Calculations on an O atom (bonded to 2 Ga and 2 Zn; to 2 Ga and 1 Zn without the defect; 3.19 Å from the defect) at an O vacancy (charge 0; the missing O was bonded to 1 In and 2 Ga; nearest metals Ga at 1.6 Å, In at 1.7 Å, Ga at 2.5 Å, Zn at 3.0 Å and Ga at 3.5 Å) in low-density amorphous structure of InGaZnO4 at 5.53 grams per cubic centimetre with DFT (r2SCAN) (remark: such values missed their lab check; a learned potential made the glass) yield a quadrupole coupling C_Q of ¹⁷O of 3.75 MHz and a field-gradient asymmetry η of 0.56.